First-principles data

Crystal & Symmetry & Case & Method & Result \\
\hline
Cu$_{4}$MgNb$_{2}$Te$_{8}$ & P$\bar{4}$m2 & - & AMSET without the carriers' screening of phonons (r2SCAN's bands fitted to HSE06's, with spin-orbit coupling) & ratio of POP to total scattering rate for holes in the pristine crystal at T = 600 K 82 %; p-type power factor anisotropy at 600 K (AMSET, best-axis peak over worst-axis value at the same doping) 2.0; AMSET best-axis power factor S²σ at optimal hole doping at 600 K 15.9 μW/(cm K²); AMSET electrical conductivity at 600 K for a hole concentration of 10¹⁹ cm⁻³ 25 S/cm; μ$_{h}$ (p = 10¹⁹ cm⁻³, 600 K, AMSET) 16 cm²/(V s) \\
Bi$_{2}$MgTe$_{4}$ & R$\bar{3}$m & - & AMSET without the carriers' screening of phonons (r2SCAN's bands fitted to HSE06's, with spin-orbit coupling) & ratio of POP to total scattering rate for holes in the pristine crystal at T = 600 K 92 %; p-type power factor anisotropy at 600 K (AMSET, best-axis peak over worst-axis value at the same doping) 4.2; AMSET best-axis power factor S²σ at optimal hole doping at 600 K 12.8 μW/(cm K²); AMSET electrical conductivity at 600 K for a hole concentration of 10¹⁹ cm⁻³ 46 S/cm; μ$_{h}$ (p = 10¹⁹ cm⁻³, 600 K, AMSET) 26 cm²/(V s) \\
LaAgSe$_{2}$ & P$\bar{4}$2$_{1}$m & - & AMSET without the carriers' screening of phonons (r2SCAN's bands fitted to HSE06's, with spin-orbit coupling) & ratio of POP to total scattering rate for holes in the pristine crystal at T = 600 K 99 %; p-type power factor anisotropy at 600 K (AMSET, best-axis peak over worst-axis value at the same doping) 1.1; AMSET best-axis power factor S²σ at optimal hole doping at 600 K 5.1 μW/(cm K²); AMSET electrical conductivity at 600 K for a hole concentration of 10¹⁹ cm⁻³ 13 S/cm; μ$_{h}$ (p = 10¹⁹ cm⁻³, 600 K, AMSET) 8 cm²/(V s) \\
Cu$_{3}$HgZn$_{2}$GaSiTe$_{8}$ & P222 & - & AMSET without the carriers' screening of phonons (r2SCAN's bands fitted to HSE06's, with spin-orbit coupling) & ratio of POP to total scattering rate for holes in the pristine crystal at T = 600 K 95 %; p-type power factor anisotropy at 600 K (AMSET, best-axis peak over worst-axis value at the same doping) 1.3; AMSET best-axis power factor S²σ at optimal hole doping at 600 K 16.2 μW/(cm K²); AMSET electrical conductivity at 600 K for a hole concentration of 10¹⁹ cm⁻³ 67 S/cm; μ$_{h}$ (p = 10¹⁹ cm⁻³, 600 K, AMSET) 42 cm²/(V s) \\
ordered Hg$_{0.5}$Zn$_{0.5}$Te & I$\bar{4}$2d & - & AMSET without the carriers' screening of phonons (r2SCAN's bands fitted to HSE06's, with spin-orbit coupling) & ratio of POP to total scattering rate for holes in the pristine crystal at T = 600 K 94 %; p-type power factor anisotropy at 600 K (AMSET, best-axis peak over worst-axis value at the same doping) 1.0; AMSET best-axis power factor S²σ at optimal hole doping at 600 K 12.2 μW/(cm K²); AMSET electrical conductivity at 600 K for a hole concentration of 10¹⁹ cm⁻³ 42 S/cm; μ$_{h}$ (p = 10¹⁹ cm⁻³, 600 K, AMSET) 26 cm²/(V s) \\
Ca$_{6}$Sn$_{2}$NF & Fm$\bar{3}$m & - & AMSET without the carriers' screening of phonons (r2SCAN's bands fitted to HSE06's, with spin-orbit coupling) & ratio of POP to total scattering rate for holes in the pristine crystal at T = 600 K 98 %; p-type power factor anisotropy at 600 K (AMSET, best-axis peak over worst-axis value at the same doping) 1.0; AMSET best-axis power factor S²σ at optimal hole doping at 600 K 15.7 μW/(cm K²); AMSET electrical conductivity at 600 K for a hole concentration of 10¹⁹ cm⁻³ 170 S/cm; μ$_{h}$ (p = 10¹⁹ cm⁻³, 600 K, AMSET) 106 cm²/(V s) \\
Sn$_{2}$GeTe$_{3}$ & Cmc2$_{1}$ & temperature: 600, bands: hse06, carriers: holes, doping: 19 & AMSET without the carriers' screening of phonons (r2SCAN's bands fitted to HSE06's, with spin-orbit coupling) & ratio of POP to total scattering rate for holes in the pristine crystal at T = 600 K 81 %; Fröhlich scattering rate for holes in the pristine material at 600 K 59.3 per ps; AMSET electrical conductivity at 600 K for a hole concentration of 10¹⁹ cm⁻³ 147 S/cm; Seebeck coefficient calculated with AMSET at 600 K and a hole concentration of 10¹⁹ cm⁻³ 320 uV/K \\
GaAlTe2 & R3m & temperature: 600, bands: hse06, carriers: holes, doping: 19 & AMSET without the carriers' screening of phonons (r2SCAN's bands fitted to HSE06's, with spin-orbit coupling) & ratio of POP to total scattering rate for holes in the pristine crystal at T = 600 K 80 %; Fröhlich scattering rate for holes in the pristine material at 600 K 58.8 per ps; Seebeck coefficient calculated with AMSET at 600 K and a hole concentration of 10¹⁹ cm⁻³ 290 uV/K \\
Cu2BeSiSe4 & I-42m & - & AMSET without the carriers' screening of phonons (r2SCAN's bands fitted to HSE06's, with spin-orbit coupling) & ratio of POP to total scattering rate for holes in the pristine crystal at T = 600 K 96 %; p-type power factor anisotropy at 600 K (AMSET, best-axis peak over worst-axis value at the same doping) 1.2; AMSET best-axis power factor S²σ at optimal hole doping at 600 K 18.8 μW/(cm K²); AMSET electrical conductivity at 600 K for a hole concentration of 10¹⁹ cm⁻³ 47 S/cm; μ$_{h}$ (p = 10¹⁹ cm⁻³, 600 K, AMSET) 29 cm²/(V s) \\
Cu2CdGeSe2S2 & C2 & - & AMSET without the carriers' screening of phonons (r2SCAN's bands fitted to HSE06's, with spin-orbit coupling) & ratio of POP to total scattering rate for holes in the pristine crystal at T = 600 K 95 %; p-type power factor anisotropy at 600 K (AMSET, best-axis peak over worst-axis value at the same doping) 1.3; AMSET best-axis power factor S²σ at optimal hole doping at 600 K 30.6 μW/(cm K²); AMSET electrical conductivity at 600 K for a hole concentration of 10¹⁹ cm⁻³ 37 S/cm; μ$_{h}$ (p = 10¹⁹ cm⁻³, 600 K, AMSET) 23 cm²/(V s) \\
Cu$_{2}$MgO$_{4}$ & I4$_{1}$/amd & - & AMSET without the carriers' screening of phonons (r2SCAN's bands fitted to HSE06's, with spin-orbit coupling) & ratio of POP to total scattering rate for holes in the pristine crystal at T = 600 K 94 %; p-type power factor anisotropy at 600 K (AMSET, best-axis peak over worst-axis value at the same doping) 4.1; AMSET best-axis power factor S²σ at optimal hole doping at 600 K 13.9 μW/(cm K²); AMSET electrical conductivity at 600 K for a hole concentration of 10¹⁹ cm⁻³ 2 S/cm; μ$_{h}$ (p = 10¹⁹ cm⁻³, 600 K, AMSET) 1 cm²/(V s) \\
Cu3Au3Nb2Se8 & P222 & - & AMSET without the carriers' screening of phonons (r2SCAN's bands fitted to HSE06's, with spin-orbit coupling) & ratio of POP to total scattering rate for holes in the pristine crystal at T = 600 K 91 %; p-type power factor anisotropy at 600 K (AMSET, best-axis peak over worst-axis value at the same doping) 5.3; AMSET best-axis power factor S²σ at optimal hole doping at 600 K 30.6 μW/(cm K²); AMSET electrical conductivity at 600 K for a hole concentration of 10¹⁹ cm⁻³ 76 S/cm; μ$_{h}$ (p = 10¹⁹ cm⁻³, 600 K, AMSET) 47 cm²/(V s) \\